First-principles data

We ran DFT (r2SCAN) on La<sub>i</sub><sup>×</sup> in SrLaAg<sub>2</sub>Ge<sub>2</sub> (P-3m1) (24-atom cell, from the pure elements) (remark: doubtful: it includes the strain energy of another functional's geometry) and found that its defect formation energy is 1.12 eV. We ran DFT (r2SCAN) on the Pt<sub>4</sub>NiAu(101) surface (P4/mmm) (10.7 Å film) and found that its average distance from each atom to its closest neighbor is 2.624 Å, its film thickness (nucleus to nucleus) is 9.682 Å and its minimum interatomic distance is 2.533 Å.